Simulation summary

transition-state theory on r²SCAN+rVV10 run on amorphous HfO2 with 6.7 OH per nm², reaction [C2H3O2]* + Ru(tmm)(CO)3 → [C2H3O2]Ru(tmm)(CO)2* + CO (Ru(tmm)(CO)3 = tricarbonyl(trimethylenemethane)ruthenium) at a full inhibitor layer of acetic acid (bound by AcOH + OH* → C2H3O2* + H2O; 6.7 per nm²), less one molecule per cell,, 1.19 nm² cell, gas at 10 Pa (remark: not checked against measurements; one patch of a glass that a learned potential made; with estimated vibrations) finished: Arrhenius activation energy of the gaseous product's desorption step, 250 °C = 0.15 eV, log10(A_des / s⁻¹) for the gaseous product at 250 °C = 13.9, log10 of the rate coefficient for desorption of the gaseous product in s⁻¹ at 250 °C = 12.4
transition-state theory on optB88-vdW//r²SCAN+rVV10 run on a-Ta2O5 (4.7 OH/nm²), reaction O-H* + Ru(EtCp)2 → O-Ru(EtCp)* + EtCpH (Ru(EtCp)2 = bis(ethylcyclopentadienyl)ruthenium), 10 Pa gas pressure, 1.27 nm² cell (remark: not checked against measurements; one patch of a glass that a learned potential made; the slab has a lower form) finished: Arrhenius activation energy of the gaseous product's desorption step, 250 °C = 0.89 eV, log10 of the rate coefficient for desorption of the gaseous product in s⁻¹ at 250 °C = 11.1
transition-state theory on rev-vdW-DF2//r²SCAN+rVV10 run on a-Si3N4 with an areal density of 4.3 per nm² for NH2 and 4.3 per nm² for NH, reaction [C2H3O2]* + Hf(MeCp)2Me2 → Me* + [C2H3O2]Hf(MeCp)2Me (Hf(MeCp)2Me2 = dimethylbis(methylcyclopentadienyl)hafnium) at a full inhibitor layer of acetic acid (bound by AcOH + NH2* → C2H3O2* + NH3; 4.3 per nm²), 10 Pa gas pressure, 1.16 nm² cell (remark: not checked against measurements; its edge-sharing tetrahedra may be unusually reactive; one patch of a glass that a learned potential made; the slab has a lower form; with estimated vibrations) finished: Arrhenius activation energy of the gaseous product's desorption step, 250 °C = 0.73 eV, log10 of the rate coefficient for desorption of the gaseous product in s⁻¹ at 250 °C = 13.0
transition-state theory on r²SCAN+rVV10 run on a-SiO2 (4.1 OH/nm²), reaction O-H* + WCl5 → O-WCl4* + HCl at a full inhibitor layer of bis(dimethylamino)dimethylsilane (bound by SiMe2(NMe2)2 + H* → SiC4H12N* + C2H7N; 2.1 per nm²), 10 Pa gas pressure, 1.45 nm² cell (remark: not checked against measurements; one patch of a glass that a learned potential made; the slab has a lower form; with estimated vibrations) finished: Arrhenius activation energy of the gaseous product's desorption step, 400 °C = 0.34 eV, log10(A_des / s⁻¹) for the gaseous product at 400 °C = 15.6, log10 of the rate coefficient for desorption of the gaseous product in s⁻¹ at 400 °C = 13.0
transition-state theory on r²SCAN+rVV10 run on amorphous InGaZnO4 with 6.9 OH per nm², reaction C3H9OSi* + H* → C3H10OSi at a full inhibitor layer of (dimethylamino)trimethylsilane (bound by SiMe3(NMe2) + H* → SiC3H9* + C2H7N; 3.4 per nm²), 1.16 nm² cell (remark: this method missed its lab check on layers' densities and losses; one patch of a glass that a learned potential made; the slab has a lower form) finished: Arrhenius activation energy of the gaseous product's desorption step, 250 °C = 1.38 eV, log10(A_des / s⁻¹) for the gaseous product at 250 °C = 18.0, log10 of the rate coefficient for desorption of the gaseous product in s⁻¹ at 250 °C = 4.7
transition-state theory on HSE06-D3(BJ)//r²SCAN+rVV10 run on amorphous TiO2 with 4.1 OH per nm², reaction C4H10O3P* + H2 → BuPO3H2 + H* at a full inhibitor layer of butylphosphonic acid (bound by BuPO3H2 + OH* → PC4H10O3* + H2O; 3.4 per nm²), 1.46 nm² cell, gas at 10 Pa (remark: r2SCAN+rVV10 missed its lab check on layers' densities and losses; one patch of a glass that a learned potential made) finished: Arrhenius activation energy of the gaseous product's desorption step, 250 °C = 1.48 eV, log10 of the rate coefficient for desorption of the gaseous product in s⁻¹ at 250 °C = 6.4
transition-state theory on r²SCAN+rVV10 run on model of the native oxide film on cobalt, wurtzite CoO(0001) with bridging OH at a surface density of 5.7 nm⁻², reaction O-H* + Mo(NMe2)4 → O-Mo(NMe2)3* + HNMe2 (Mo(NMe2)4 = tetrakis(dimethylamido)molybdenum), 10 Pa gas pressure, 1.40 nm² cell (remark: not checked against measurements) finished: Arrhenius activation energy of the gaseous product's desorption step, 250 °C = 0.70 eV, log10(A_des / s⁻¹) for the gaseous product at 250 °C = 18.5, log10 of the rate coefficient for desorption of the gaseous product in s⁻¹ at 250 °C = 11.8
transition-state theory on r²SCAN+rVV10 run on amorphous Al2O3 with 7.2 OH per nm², reaction O-H* + MoO2Cl2 → O-MoO2Cl* + HCl at a full inhibitor layer of pyrrole (bound by pyrrole + OH* → C4H4N* + H2O; 2.7 per nm²), less one molecule per cell,, 1.11 nm² cell, gas at 10 Pa (remark: not checked against measurements; one patch of a glass that a learned potential made; the slab has a lower form; with estimated vibrations) finished: Arrhenius activation energy of the gaseous product's desorption step, 400 °C = 0.42 eV, log10(A_des / s⁻¹) for the gaseous product at 400 °C = 15.1, log10 of the rate coefficient for desorption of the gaseous product in s⁻¹ at 400 °C = 11.9
transition-state theory on r²SCAN+rVV10 run on Ru(0001) (clean surface), reaction [C7H5O]* + Ru(tmm)(CO)3 → [C7H5O]Ru(tmm)(CO)2* + CO (Ru(tmm)(CO)3 = tricarbonyl(trimethylenemethane)ruthenium) at a full inhibitor layer of benzaldehyde (bound by benzaldehyde → C7H5O* + ½ H2; 2.5 per nm²), 10 Pa gas pressure, 1.57 nm² cell (remark: not checked against measurements; with estimated vibrations) finished: Arrhenius activation energy of the gaseous product's desorption step, 250 °C = 0.24 eV, log10(A_des / s⁻¹) for the gaseous product at 250 °C = 14.6, log10 of the rate coefficient for desorption of the gaseous product in s⁻¹ at 250 °C = 12.3
transition-state theory on HSE06-D3(BJ)//r²SCAN+rVV10 run on amorphous WO3 with 4.1 OH per nm² (a model of tungsten's native oxide), reaction O-H* + Hf(MeCp)2Me2 → O-Hf(MeCp)2Me* + CH4 (Hf(MeCp)2Me2 = dimethylbis(methylcyclopentadienyl)hafnium), 1.46 nm² cell, gas at 10 Pa (remark: not checked against measurements; one patch of a glass that a learned potential made) finished: Arrhenius activation energy of the gaseous product's desorption step, 250 °C = 0.09 eV, log10 of the rate coefficient for desorption of the gaseous product in s⁻¹ at 250 °C = 12.4